HSE06-D3//r2SCAN+rVV10 run on Ti(OMe)4 adsorbed on Si(100)-(2×1), with one OH and one H on each dimer, and every OH on the same side of the row, adsorbed without dissociation, 0.85/nm² (remark: not checked against measurements; counts from the monomer, though the vapour can be largely dimers; at best metastable, as a reacted form is lower in r2SCAN+rVV10) finished: ΔE_ads (negative means binding) = -1.04 eV
CCSD(T)-corrected RPA+rSE//r2SCAN+rVV10 run on HCl on C(111):H (diamond, one H per topmost C), adsorbed without dissociation, 1.14/nm² (remark: not checked against measurements) finished: ΔE_ads (negative means binding) = -0.11 eV
r2SCAN+rVV10 run on adsorption system of Si2Cl6 on hydroxylated Y2O3(111) (bixbyite), 3.1 bridging OH nm^-2, adsorbed without dissociation, 0.52/nm² (remark: not checked against measurements; partly dissociated, with a bond stretched by over 18%; at best metastable, as a reacted form is lower in r2SCAN+rVV10) finished: ΔE_ads (negative means binding) = -2.85 eV
ωB97M-V//r2SCAN+rVV10 run on α-quartz SiO2(0001) (9.7 geminal silanols per nm²) with adsorbed SiF2, adsorbed without dissociation, 0.70/nm² (remark: the same calculation in r2SCAN+rVV10 missed its lab check) finished: ΔE_ads (negative means binding) = -0.58 eV
r2SCAN+rVV10 run on acetic acid adsorbed on Ge(100)-(2×1), with one OH and one H on each dimer, and every OH on the same side of the row, coverage 0.78 per nm², intact (remark: not checked against measurements) finished: ΔE_ads (negative means binding) = -0.91 eV
rev-vdW-DF2 run on SiH4 adsorbed on the Si-terminated (111) face of C54-type TiSi2 after preadsorption of 8.8 Br atoms per nm², simulation cell of 1.36 nm² in the surface plane (remark: this method missed its lab check on clean surfaces; the surface itself rearranges; the layer rearranges into a lower form than its reference; the layer has a lower arrangement that the search missed; the search may have missed a lower arrangement of the layer; may include a further rebuilding of the surface; the layer is metastable) finished: binding energy to the surface (negative if bound) = -0.23 eV
rev-vdW-DF2 run on AlCl3 adsorbed on θ-TaN(0001), with a full layer of NH in the places of the next N, coverage 1.12 per nm², intact (remark: not checked against measurements; an idealized termination; counts from the monomer, though the vapour can be largely dimers; a bond of the surface opens) finished: ΔE_ads (negative means binding) = -1.80 eV
optB88-vdW//rev-vdW-DF2 run on C2H2 adsorbed on the Pt (111) facet (remark: the same calculation in rev-vdW-DF2 missed its lab check) finished: binding energy to the surface (negative if bound) = -2.54 eV, E_f (vs. CH4(g), H2(g)) = 1.89 eV
ωB97M-V//r2SCAN+rVV10 run on GeH4 adsorbate on chlorinated P2_1/c HfO2(-111), 2.3 terminal and 6.9 bridging Cl nm⁻², adsorbed without dissociation, 0.76/nm² (remark: not checked against measurements) finished: ΔE_ads (negative means binding) = -0.23 eV
r2SCAN+rVV10 run on BCl3 adsorbed on bare Al(111), coverage 0.91 per nm², intact (remark: this method missed its lab check) finished: ΔE_ads (negative means binding) = -0.53 eV
r2SCAN+rVV10//rev-vdW-DF2 run on AlH(CH3)Cl on Al/Ir-terminated IrAl(110) (remark: the same calculation in rev-vdW-DF2 missed its lab check; a bond is so stretched that an adsorbate may be little more than its pieces) finished: binding energy to the surface (negative if bound) = -3.44 eV, formation energy relative to Al(s), CH4(g), HCl(g) and H2(g) = -3.39 eV
r2SCAN+rVV10 run on CF4 adsorbed on amorphous Si3N4 with 4.3 NH2 and 4.3 NH per nm², coverage 0.86 per nm², intact (remark: not checked against measurements; one small patch, and a learned potential made the glass; the surface is metastable, as it has a lower form) finished: ΔE_ads (negative means binding) = -0.31 eV
ωB97M-V//r2SCAN+rVV10 run on SiH3(NMe2) adsorbed on bare β-Ga2O3(010), coverage 0.73 per nm², intact (remark: not checked against measurements; the surface is metastable, as it has a lower form; at best metastable, as a reacted form is lower in r2SCAN+rVV10) finished: ΔE_ads (negative means binding) = -2.53 eV
r2SCAN+rVV10//rev-vdW-DF2 run on Mo(N(CH3)2)4 adsorbed on Mo/N-terminated β-Mo2N(001) (remark: the same calculation in rev-vdW-DF2 missed its lab check; may include the slab's own magnetism) finished: binding energy to the surface (negative if bound) = -4.87 eV, formation energy relative to Mo(s), CH4(g), NH3(g) and H2(g) = 5.37 eV
RPA+rSE@PBEsol//r2SCAN+rVV10 run on AlMe2Cl adsorbed on a free monolayer of WSe2, adsorbed without dissociation, 0.66/nm² (remark: not checked against measurements; counts from the monomer, though the vapour can be largely dimers) finished: ΔE_ads (negative means binding) = -0.56 eV
rev-vdW-DF2 run on CF2 adsorbed on bare TiN(111), ending in Ti, coverage 1.08 per nm², intact (remark: the same calculation in r2SCAN+rVV10 missed its lab check; at best metastable, as a reacted form is lower in r2SCAN+rVV10) finished: ΔE_ads (negative means binding) = -3.29 eV
optB88-vdW//rev-vdW-DF2 run on CH3NCH2 on CsCl-type RuSi(110) terminated by both Ru and Si (remark: the same calculation in rev-vdW-DF2 missed its lab check) finished: binding energy to the surface (negative if bound) = -1.24 eV, formation energy E_f with respect to gaseous CH4, NH3 and H2 = 1.81 eV
HSE06-D3//r2SCAN+rVV10 run on MeOH adsorbed on hydroxylated anatase TiO2(001), with 4.7 terminal OH per nm², adsorbed without dissociation, 0.78/nm² (remark: not checked against measurements; the real surface's reconstruction is left out) finished: ΔE_ads (negative means binding) = -0.84 eV
optB88-vdW//rev-vdW-DF2 run on Ru(EtCp)(dmpd) adsorbed on Ru(0001) precovered with 1.3 (EtCp) per nm², 1.59 nm² cell, dmpd: 2,4-dimethylpentadienyl (remark: the same calculation in rev-vdW-DF2 missed its lab check on clean surfaces) finished: binding energy to the surface (negative if bound) = -1.30 eV, E_ads − E_ads(clean surface), positive if weaker = 0.19 eV
r2SCAN+rVV10 run on adsorbed RuO4 on hydroxylated alpha-Al2O3(0001), 15.3 bridging OH/nm², adsorbed without dissociation, 0.73/nm² (remark: not checked against measurements; the gap nearly closes, so it's sensitive to the cell and method) finished: ΔE_ads (negative means binding) = -0.64 eV
HSE06-D3//r2SCAN+rVV10 run on atomic Cl adsorbed on GaN(0001), with H on three in four of the top Ga atoms, adsorbate surface density 0.95 × 10¹⁸ m⁻² (remark: not checked against measurements; the program warned about an electronic state; a self-trapped state could be lower; the gap nearly closes, so it's sensitive to the cell and method; the slab has an unscreened polarization field; at best metastable, as a reacted form is lower in r2SCAN+rVV10) finished: ΔE_ads (negative means binding) = -1.29 eV, adsorption energy per half Cl2 molecule consumed, free Cl2 as reference = 0.03 eV
r2SCAN+rVV10//rev-vdW-DF2 run on Al(CH3)3(ads) on (Al,Ni)-terminated NiAl(110) with Cl preadsorbed at 7.5 nm⁻², simulation cell of 0.94 nm² in the surface plane (remark: the same calculation in rev-vdW-DF2 missed its lab check on clean surfaces) finished: binding energy to the surface (negative if bound) = -0.63 eV
optB88-vdW//rev-vdW-DF2 run on NO adsorbed on Sc/Si-terminated ScSi(010) (axes c < a < b) (remark: the same calculation in rev-vdW-DF2 missed its lab check) finished: binding energy to the surface (negative if bound) = -3.59 eV, formation energy E_f with respect to gaseous NH3, H2O and H2 = 0.51 eV
RPBE-D3//r2SCAN+rVV10 run on adsorbed BCl3 on an unsupported MoS2 monolayer, adsorbed without dissociation, 0.72/nm² (remark: not checked against measurements) finished: ΔE_ads (negative means binding) = -0.38 eV
RPBE//rev-vdW-DF2 run on Al(N(CH3)2)Br2 adsorbed on Al-terminated Al3Ti(110) (remark: the same calculation in rev-vdW-DF2 missed its lab check) finished: binding energy to the surface (negative if bound) = -1.32 eV, formation energy w.r.t. Al(s) + HBr(g) + CH4(g) + NH3(g) + H2(g) = -1.30 eV
RPBE-D3//r2SCAN+rVV10 run on H2S adsorbed on fluorinated rutile SnO2(110), with 4.7 terminal F and 4.7 bridging F per nm², coverage 0.78 per nm², intact (remark: not checked against measurements; depends on the slab's thickness) finished: ΔE_ads (negative means binding) = -0.51 eV
RPBE//rev-vdW-DF2 run on adsorbed AlH2(acac) on the mixed Al/Rh-terminated RhAl(110) surface, acac: acetylacetonate (remark: the same calculation in rev-vdW-DF2 missed its lab check) finished: binding energy to the surface (negative if bound) = -2.30 eV, formation energy relative to Al(s), CH4(g), H2O(g) and H2(g) = 2.88 eV
RPBE//rev-vdW-DF2 run on Al(CH3CH(CH2)CH3)Br2 on the Al/Sc-terminated Al3Sc(111) surface (remark: the same calculation in rev-vdW-DF2 missed its lab check) finished: binding energy to the surface (negative if bound) = -0.75 eV, formation energy relative to Al(s), HBr(g), CH4(g) and H2(g) = 0.29 eV
HSE06-D3//r2SCAN+rVV10 run on NH3 adsorbed on zinc-blende ZnS(110), with one H2S for each top Zn, a third of them split into SH and H, adsorbed without dissociation, 0.82/nm² (remark: not checked against measurements; the surface is metastable, as it has a lower form; at best metastable, as a reacted form is lower in r2SCAN+rVV10) finished: ΔE_ads (negative means binding) = -0.48 eV
vdW-DF2 run on SiH4 adsorbed on bare ZrN(100), coverage 0.73 per nm², intact (remark: the same calculation in r2SCAN+rVV10 missed its lab check) finished: ΔE_ads (negative means binding) = -0.38 eV
r2SCAN+rVV10 run on O2 adsorbed on bare Cu(111), coverage 1.14 per nm², intact (remark: this method missed its lab check) finished: ΔE_ads (negative means binding) = -1.06 eV
rev-vdW-DF2 run on MeNH2 adsorbed on bare CoSi2(111), ending in a Si-Co-Si trilayer, adsorbed without dissociation, 0.91/nm² (remark: not checked against measurements) finished: ΔE_ads (negative means binding) = -1.26 eV